Simulation summary

crystal & space group & method & mean density of states in a window of roughly ±0.4 eV centred on EF [states/eV per atom] & largest atomic spin magnetic moment [μ_B] & maximum absolute site-resolved orbital moment m_orb [μ_B] \\
\hline
orthorhombic Ca2Fe4B4ON & Cmmm & PBEsol+SOC & 0.445 & 1.378 & 0.027 \\